First-principles data

[r²SCAN+rVV10] AlN (wurtzite), Zn content 16.7% and Si content 16.7% of cation sites, (0001) film, equibiaxial strain +2%, one SQS realization, cell contents Al₃₂Zn₈Si₈N₄₈: density = 3.697 g/cm³, effective polar phonon frequency (perpendicular to c) = 600 cm-1, effective polar phonon frequency (along c) = 579 cm-1